Calculated properties

formula & space group & case & theory & direction-averaged in-plane stress σ$_{ip}$ (positive for tension) [GPa] \\
\hline
Mg$_4$La$_4$N$_4$SO$_3$ & Cm & +4.5% biaxial strain in (001), no Poisson relaxation & r2SCAN meta-GGA & 7.202 \\
CaPd4O8 & R-3m & +3% biaxial strain in the (0001) plane, other dimensions held & r2SCAN meta-GGA & 7.968 \\
BaRh3Sn2 & P6/mmm & -3% biaxial strain in the (11-20) plane & HSE06 hybrid DFT & -8.323 \\
hexagonal-diamond Ge & P63/mmc & +3% biaxial strain in the (11-20) plane & MS-PBEl & 4.496 \\
Ba$_2$ZnAl & Imm2 & (100) biaxial strain, ε = -2.25% & HSE06 hybrid DFT & -1.411 \\
Sb2InSn & P4/mmm & -3% biaxial strain in the (001) plane, other dimensions held & r²SCAN+D3(BJ) & -6.047 \\
In4GaAsSb4 & Imm2 & -0.8% biaxial strain in the (001) plane & SOGGA & -0.531 \\
WCo4Rh4 & Cm & +2% biaxial strain in the (100) plane, other dimensions held & SevenNet-0 (machine-learned potential) & 8.829 \\